DFT results

compound & system & functional & remark & E$_{vac}$ − E$_{F}$ [eV] \\
\hline
MnFeP$_{2}$Se$_{6}$ & 2D form & GGA-PBEsol & doubtful: the run may have ended in a false, metastable or unconverged electronic or spin state & 4.8 \\
LiF$_{2}$ & 2D form & GGA-PBE & - & 9.8 \\
TiSSe & sheet, +3% uniaxial strain in its plane, at right angles to a shortest lattice vector & r²SCAN & - & 5.5 \\
YCI & sheet & LDA & - & 4.7 \\
ZrSnS$_{2}$Se$_{2}$ & 2D form, biaxial strain ε$_{∥}$ = +1.5% & GGA-PBE & doubtful & 6.0 \\
ordered GeS$_{0.5}$Se$_{1.5}$ & 2D form & r²SCAN & doubtful & 5.7 \\
HfSnSe$_{4}$ & 2D form & r²SCAN & - & 5.9 \\
CoRhS2Br2 & sheet & revPBE & doubtful & 5.8 \\
HfNbMoS$_{6}$ & 2D form & GGA-PBE & - & 5.5 \\
TiSnSSe$_{3}$ & 2D form & GGA-PBE & - & 5.8 \\
TaS$_{2}$ & 2D form, biaxial strain ε$_{∥}$ = +2% & WC & - & 5.1 \\
SnMoSe4 & sheet, on the lattice of SnMoS4 & GGA-PBE & - & 5.1 \\
Ga2STe2 & sheet, on the lattice of Sb2STe2 & GGA-PBEsol & doubtful & 6.1 \\
GeBiGaTe$_{4}$ & nanosheet, on the lattice of GeBiSbTe4 & r²SCAN & doubtful & 5.1 \\
MoReS$_{2}$Se$_{2}$ & 2D form, biaxial strain ε$_{∥}$ = +1% & GGA-PBE & doubtful & 4.7 \\
Bi$_{3}$Se$_{4}$ & 2D form & WC & - & 4.6 \\
TaWS$_{3}$Se & 2D form, uniaxial strain ε$_{yy}$ = -1%, y in-plane and ⊥ shortest lattice vector & r2SCAN+rVV10 & doubtful & 5.8 \\
NbS$_{2}$ & 2D form, uniaxial strain ε$_{yy}$ = +3%, y in-plane and ⊥ shortest lattice vector & GGA-PBE & - & 6.1 \\
ordered TiS$_{0.5}$Se$_{1.5}$ & 2D form, uniaxial strain ε$_{yy}$ = +0.75%, y in-plane and ⊥ shortest lattice vector & GGA-PBE & - & 5.3 \\
VSe$_{2}$ & 2D form, uniaxial Δa/a$_{0}$ = +1.5%, with a the shortest lattice vector & GGA-PBE & - & 5.0 \\
CoTiO2Br2 & sheet, +2% uniaxial strain in its plane, at right angles to a shortest lattice vector, other dimensions held & LDA & doubtful & 5.6 \\
TaPtS$_{3}$Se & 2D form & r²SCAN & - & 5.0 \\
HfNbS$_{4}$ & 2D form, biaxial strain ε$_{∥}$ = +2% & GGA-PBE & - & 5.4 \\
ordered FeSe$_{0.5}$Te$_{0.5}$ & 2D form & revPBE & - & 4.3 \\
CdSiSeTe2 & sheet, +1% uniaxial strain in its plane, at right angles to a shortest lattice vector & GGA-PBE & doubtful & 4.7 \\
HfSnS$_{2}$Se$_{2}$ & 2D form & LDA & - & 6.0 \\
SnMoS4 & sheet & optB88-vdW & - & 5.8 \\
MnFeSSe & 2D form & LDA & doubtful & 4.7 \\
ZnSiS$_{3}$ & 2D form & LDA & doubtful & 5.3 \\
NbSe$_{2}$ & 2D form & SCAN & - & 5.7 \\
GeSSe & 2D form, uniaxial strain ε$_{yy}$ = -1.2%, y in-plane and ⊥ shortest lattice vector & GGA-PBE & doubtful & 5.6 \\
SnSeTe & 2D form & PBEsol+SOC & doubtful & 5.1 \\